First-principles data

tetragonal CeRuSiH(100) surface (P4/nmm, no. 129), t_film = 8.3 Å
functional: GGA-PBEsol
DOS within ~0.2 eV of EF: 1.476 states/eV per atom
degree of spin polarisation around EF: 38.16 %
largest on-site spin moment: 0.345 μ_B